Formula  Symmetry  System  Functional  Work function [eV]
CaAuSb  P6₃mc  (101̄0)-oriented surface, outermost layer half a plane of Ca, subsurface AuSb  r2SCAN meta-GGA  2.19